Calculated properties

| Crystal | Symmetry | Method | Remark | Magnetization M [Bohr magnetons per atom] |
|---|---|---|---|---|
| CaBe2Ge2-type Ni$_2$ThP$_2$ | - | r²SCAN | - | 0.00 |
| cubic Ru$_7$Nb$_9$ | Pm$\bar{3}$m, No. 221 | GGA-PBE | - | 0.00 |
| trigonal Ba$_3$P$_{14}$ | P$\bar{3}$, No. 147 | r²SCAN+rVV10 | - | 0.00 |
| FeScO2(OH)2 | Cc | r²SCAN+U | - | 0.00 |
| orthorhombic AgRbF$_2$ | Cmcm, No. 63 | r²SCAN | - | 0.00 |
| monoclinic AlO$_3$H$_3$ | Cc, No. 9 | r²SCAN+rVV10 | - | 0.00 |
| Ba2LaSbO6 | C2/m | r²SCAN | - | 0.00 |
| rhombohedral Al$_3$Ho | R$\bar{3}$m, No. 166 | GGA-PBE | 4f moments left out | 0.00 |
| CsGdSiO4 | I-4 | r²SCAN | the magnetic order is undecided | 1.00 |
| trigonal GaNaH$_4$ | P3$_1$21, No. 152 | r²SCAN | - | 0.00 |
| tetragonal IrMn$_2$P$_2$ | P4$_2$/nmc, No. 137 | r²SCAN | - | 0.00 |
| rhombohedral InKO$_2$ | R$\bar{3}$m, No. 166 | GGA-PBE | - | 0.00 |